Calculated properties

Crystal  Space group  Functional  V/N [Å3/atom]
K2CeBiSe4  P2/m  r2SCAN+rVV10  31
Ca2Ni4ZnSn3  P-4m2  r2SCAN  19